Computed values

compound, case, functional, remark, "surface binding energy of the adsorbate, Eb (negative if bound) [eV]"
Ru(dmbd)(CO)3 adsorbed on Ru(10-15) precovered with 1.2 dmbd per nm², "1.69 nm² cell, dmbd: 2,3-dimethylbutadiene", rev-vdW-DF2, this method missed its lab check on clean surfaces; an adsorbed state may be short-lived, -4.23